Computed values

According to DFT (PBEsol), SnCaLi (P6₃/mmc) has a shear modulus of 27 GPa and a Young's modulus of 64 GPa.
At the DFT (r2SCAN) level, a (101)-oriented Al₄BeTe₇ surface (C2) shows an ionization potential of 5.91 eV.
At the r²SCAN with the gap of HSE06, with independent particles level, Ga₂In₂TeSe₃Cl₄ (P1) shows a film's extinction coefficient k at 193 nm of 1.25 and a film's refractive index n at 193 nm of 2.31.
At the DFT (r2SCAN) level, RuFeP₈ (P-1) shows a volume of 14.9 Å³/atom.